Calculated properties

1. AuKRbAs (Ama2): TASK electron band mass 0.42 m₀
2. MgCd2STe2 (I-4m2): MGGAC electron band mass 0.23 m₀
3. Mg3MnSe2Te2 (R3m): TM (remark: not the ground state; doubtful) electron band mass 5.46 m₀
4. TiHfS4 (Pmn21): r2SCAN electron band mass 0.83 m₀
5. Al8CdCaO14 (C2): LDA electron band mass 0.43 m₀
6. Sr2RbCsP2 (P4mm): PBEsol electron band mass 0.26 m₀
7. TiZrHfS6 (P3m1): r²SCAN+D3(BJ) (remark: doubtful) electron band mass 1.03 m₀
8. Al2CuAgS4 (I-42m): PBEsol electron band mass 0.21 m₀
9. PbMg2SiP4 (I-4): HISS electron band mass 0.36 m₀
10. CaZrO3 (R-3): r2SCAN electron band mass 1.95 m₀
11. ZnCd2MgSO3 (Pm): r2SCAN electron band mass 0.21 m₀
12. MgBaH2O2At2 (Cm): LDA electron band mass 0.23 m₀